Relaxed structures from a DFT study of the reaction Si2H6* + F* → SiH3SiH2* + HF* on Ir(211) precovered with 12.8 F per nm²

They can include metastable forms and reference structures, such as a clean host or a free molecule. Learned potentials proposed many of the starting structures, and made any amorphous part.

A slab (F14Ir72), relaxed in rev-vdW-DF2 with the first 36 atoms held:
86
Lattice="10.5678 0 0 -2.1136 10.3543 0 0 0 27.5" pbc="T T F"
Ir 9.511 0.863 6
Ir 7.397 2.589 6
Ir 5.284 4.314 6
Ir 3.17 6.04 6
Ir 1.057 7.766 6
Ir -1.057 9.492 6
Ir 3.523 0 6.788
Ir 1.409 1.726 6.788
Ir -0.705 3.451 6.788
Ir 7.75 5.177 6.788
Ir 5.636 6.903 6.788
Ir 3.523 8.629 6.788
Ir 5.988 0.863 7.575
Ir 3.875 2.589 7.575
Ir 1.761 4.314 7.575
Ir -0.352 6.04 7.575
Ir 8.102 7.766 7.575
Ir 5.988 9.492 7.575
Ir 0 0 8.363
Ir 8.454 1.726 8.363
Ir 6.341 3.451 8.363
Ir 4.227 5.177 8.363
Ir 2.114 6.903 8.363
Ir 0 8.629 8.363
Ir 2.466 0.863 9.151
Ir 0.352 2.589 9.151
Ir 8.806 4.314 9.151
Ir 6.693 6.04 9.151
Ir 4.579 7.766 9.151
Ir 2.466 9.492 9.151
Ir 7.045 0 9.938
Ir 4.932 1.726 9.938
Ir 2.818 3.451 9.938
Ir 0.705 5.177 9.938
Ir -1.409 6.903 9.938
Ir 7.045 8.629 9.938
Ir 9.502 0.845 10.741
Ir 7.384 2.566 10.738
Ir 5.288 4.297 10.71
Ir 3.164 6.03 10.683
Ir 1.036 7.763 10.711
Ir -1.076 9.475 10.745
Ir 1.387 1.708 11.513
Ir 9.847 3.44 11.515
Ir 7.733 5.162 11.518
Ir 5.618 6.873 11.52
Ir 3.515 8.588 11.477
Ir 1.384 10.349 11.473
Ir 6.007 0.851 12.268
Ir 3.859 2.596 12.266
Ir 1.759 4.315 12.291
Ir -0.354 6.028 12.3
Ir 8.077 7.746 12.311
Ir 5.959 9.459 12.312
Ir 4.202 5.157 13.029
Ir 2.099 6.887 13.033
Ir 0.01 0.026 13.112
Ir 8.498 1.758 13.094
Ir 6.374 3.496 13.094
Ir 0.023 8.663 13.101
Ir 2.513 0.886 13.792
Ir 0.404 2.642 13.8
Ir 8.839 4.368 13.814
Ir 6.679 6.067 13.831
Ir 4.533 7.76 13.826
Ir 2.483 9.5 13.751
Ir 4.867 1.623 14.514
Ir 2.897 3.509 14.56
Ir 0.8 5.251 14.572
Ir 9.146 6.878 14.576
Ir 6.961 8.569 14.583
Ir 4.798 10.248 14.588
F 8.232 1.416 15.141
F 6.082 3.059 15.244
F -0.092 8.367 15.214
F 8.258 10.086 15.186
F 6.273 5.597 15.638
F 4.03 7.237 15.616
F 2.303 0.584 15.696
F 0.163 2.34 15.678
F 8.55 3.944 15.652
F 3.193 3.638 16.413
F 0.957 5.49 16.423
F 8.883 6.563 16.416
F 6.692 8.284 16.43
F 4.495 10.1 16.466
